Task: estimate the MACE-MPA-0 (machine-learned potential) result for monoclinic Ge6Se5Te (No. 12) (+1% uniaxial strain parallel to [010]).
Answer: volume 24 Å³/atom

Q: What does r2SCAN give for Co3Ge (Cmcm) (spins ferromagnetic) (remark: doubtful: it relaxed to a cell whose proportions differ from the given one's by over 8%)?
A: The average DOS within approximately ±0.2 eV of the Fermi level is 0.605 states/eV per atom, the spin polarisation in the vicinity of the Fermi level is -34.30 % and the largest on-site spin moment is 1.928 Bohr magnetons.

Task: estimate the HSE06 result for CaPb4Te5 (I4/m).
Answer: theoretical band gap 1.6 eV

Task: estimate the r2SCAN result for cubic Ir7Hf (No. 225).
Answer: volume 15 Å³/atom

Task: estimate the MACE-MPA-0 (machine-learned potential) result for Ca3Au2Cd2Sb4 (P-3m1).
Answer: volume 27 Å³/atom

Q: What does PBEsol give for a 2D slab of NpI3?
A: The cell parameter a is 4.143 Å, the length of lattice vector b is 9.735 Å, the mean NN distance is 3.121 Å and the out-of-plane distance between the outermost atoms is 4.947 Å.

Task: estimate the PBEsol+DMFT result for FeCoPt (Pnma).
Answer: largest long-lived d-shell local moment in the paramagnetic state 2.219 Bohr magnetons and largest instantaneous d-shell magnetic moment 2.613 Bohr magnetons

Q: What does rev-vdW-DF2 give for orthorhombic TaWTe4 (No. 35) (using the WTiTe4 cell parameters)?
A: The theoretical band gap is 0.0 eV.

Q: What does r²SCAN+D3(BJ) give for TiTe3 (P21/m)?
A: The average DOS within approximately ±0.2 eV of the Fermi level is 0.316 states/eV per atom.

Q: What does r2SCAN give for monoclinic SnTi2Sr2O8 (No. 12) (remark: doubtful)?
A: The m_h* (harmonic average over directions) is 1.842 m0.

Task: estimate the WC result for tetragonal CoGe2 (No. 140).
Answer: average DOS within approximately ±0.2 eV of the Fermi level 0.439 states/eV per atom

Q: What does r2SCAN give for orthorhombic ordered Cs1.5Rb0.5Se (No. 72)?
A: The volume is 48 Å³/atom.

Task: estimate the HSE06 result for tetragonal CdPb4Se5 (No. 139).
Answer: theoretical band gap 0.8 eV

Q: What does DD-PBE0 give for trigonal HfLiNaF6 (No. 149)?
A: The theoretical smallest direct gap is 13.45 eV.

Q: What does r2SCAN give for YGaN2 (P3m1) (at 3 GPa)?
A: The volume is 15 Å³/atom.

Task: estimate the PBEsol result for SrAsF (Cmcm) (on the lattice of BaAsF) (remark: doubtful: the k-mesh, or the interpolation on it, may be too coarse).
Answer: average DOS within approximately ±0.2 eV of the Fermi level 0.154 states/eV per atom